Simulation summary

Within harmonic transition-state theory on optB88-vdW//rev-vdW-DF2, the reaction CCHCHCHC* → CHCHCHC* + C* on Ru(0001) precovered with 3.9 N per nm² (1.02 nm² cell) (remark: the same calculation in rev-vdW-DF2 missed its lab check on clean surfaces' barriers; the layer rearranges into a higher form than its reference, and a lower one may exist; the search may have missed a lower arrangement of the layer) is found to have a log10 of the forward rate constant in s⁻¹ (200 °C) of -6.0, a log10 of the forward rate constant in s⁻¹ (300 °C) of -2.6, a log10 of the forward rate constant in s⁻¹ (400 °C) of -0.3 and a log10 of the backward rate constant in s⁻¹ (300 °C, per site at unit coverages) of 7.4.

the step in which adsorbed CH$_3$C(CH)(CH$_3$)NH$_2$ and adsorbed O react to give adsorbed CH$_3$C(C)(CH$_3$)NH$_2$ and adsorbed OH on Mo(110) was studied in harmonic transition-state theory on RPBE//rev-vdW-DF2, where its log10 of the forward rate constant in s⁻¹ (200 °C, per site at unit coverages) equals 0.3, its log10 of the forward rate constant in s⁻¹ (300 °C, per site at unit coverages) equals 2.6, its log10 of the forward rate constant in s⁻¹ (400 °C, per site at unit coverages) equals 4.2 and its log10 of the backward rate constant in s⁻¹ (300 °C, per site at unit coverages) equals 7.6.